DFT results

| Formula | Symmetry | Case | Functional | ε_static as supplied to AMSET | ħω_po [meV] |
|---|---|---|---|---|---|
| ScGaS3 | Cmc21 | - | phonons at Γ and the response to a field (r2SCAN+rVV10) | 11.2 | 45 |
| sulvanite Cu3NbSe4 | P-43m | temperature: 600, bands: hse06, carriers: holes, doping: 19 | phonons at Γ and the response to a field (r2SCAN+rVV10) | 7.5 | 33 |
| Cs4ZnP2 | R-3m | - | phonons at Γ and the response to a field (r2SCAN+U) | 8.8 | 17 |
| kesterite Ag2ZnSiS4 | - | - | phonons at Γ and the response to a field (r2SCAN+rVV10) | 8.4 | 35 |
| Sb2OSe2 | #12 | - | phonons at Γ and the response to a field (r2SCAN+rVV10) | 61.2 | 29 |
| Mg2SeS | R-3m | temperature: 900, bands: hse06, carriers: electrons, doping: 19 | phonons at Γ and the response to a field (r2SCAN+rVV10) | 15.3 | 45 |
| BiRuTe | #14 | - | phonons at Γ and the response to a field (r2SCAN+rVV10) | 36.6 | 25 |
| In2S3 | R-3c | temperature: 300, bands: hse06, carriers: holes, doping: 19 | phonons at Γ and the response to a field (r2SCAN) | 18.8 | 35 |
| hexagonal Al4SiC4 | - | - | phonons at Γ and the response to a field (r2SCAN+rVV10) | 14.4 | 87 |
| Mg2SnGeP4 | I-4 | - | phonons at Γ and the response to a field (r2SCAN) | 10.7 | 45 |
| AuGaTeS | Cc | - | phonons at Γ and the response to a field (r2SCAN+rVV10) | 10.8 | 27 |
| CsIn5S8 | #12 | - | phonons at Γ and the response to a field (r2SCAN+rVV10) | 21.5 | 24 |
| Bi2SnSe4 | R-3m | - | phonons at Γ and the response to a field (r2SCAN+rVV10) | 103.0 | 20 |
| Ag2ZnGeS4 | Pc | temperature: 600, bands: hse06, carriers: electrons, doping: 19 | phonons at Γ and the response to a field (r2SCAN) | 9.0 | 32 |
| Rb4CdCl6 | #167 | - | phonons at Γ and the response to a field (r2SCAN) | 5.9 | 21 |
| GaAlTe3 | Cc | - | phonons at Γ and the response to a field (r2SCAN+rVV10) | 11.7 | 20 |